Calculated properties

formula & space group & system & theory & remark & result \\
\hline
GaAlN2 & R3m & (11-20) surface, 6.3 Å film & hybrid DFT (HSE06) & - & IP 6.39 eV \\
Ni1 P1 S3 & No. 12 & neutral S antisite on the Ni site, 30-atom supercell, referenced to the pure elements & r2SCAN+rVV10 & doubtful: it includes the strain energy of another functional's geometry & ΔE_f 3.46 eV \\
tetragonal rutile SnO2 & - & (001)-oriented surface, 8.1-Å-thick slab & DFT (r2SCAN) & doubtful: it includes the strain energy of another functional's geometry & surface energy γ 2.32 J/m2 \\
Al1 Fe1 & No. 221 & (110)-oriented surface, 6.0-Å-thick slab & DFT (PBEsol) & - & surface energy γ 2.39 J/m2 \\
TiMoSi & Ima2 & - & r2SCAN+rVV10 & - & E_form -0.59 eV/atom \\
Cd10Hg2SeSTe10 & P1 & - & hybrid DFT (HSE06) & - & computed VBM–CBM gap 1.13 eV \\
C2 Cu3 Mn9 N1 & No. 164 & - & PET-OMat-S (machine-learned potential) & - & isotropic shear modulus μ (Hill approximation) 38.77 GPa; VRH-averaged elastic modulus E 99.35 GPa; highest Gamma-point phonon wavenumber of the calculated cell 680.9 cm-1; E_mix (ref. Mn3CuN and Mn3CuC, both Pm-3m) -2.028 meV per atom \\
Co3 Ru1 Si4 & No. 146 & Bi substituting for Si (next to 5 Co, 2 Ru and 6 Si), 25% Bi-doped & DFT (PBE) & - & c-axis lattice parameter 8.294 angstrom; mean distance between the dopant and its 13 nearest neighbours 2.896 angstrom; ΔV/V (per-atom volumes) 20.22 % \\